* ferroelectric orthorhombic hafnium dioxide, Ta–Mg defect pair (TaHf–MgHf), most favourable atomic arrangement for each defect charge: DD-r2SCAN (remark: the supercell may bias an open shell's anisotropy; not checked against measurements) slope of the formation energy with tensile biaxial strain in the (001) plane (charge -2, Fermi level at the valence band top) 2 meV/%, slope of the formation energy with tensile strain under uniaxial stress along [100] (charge -2, Fermi level at the valence band top) 48 meV/%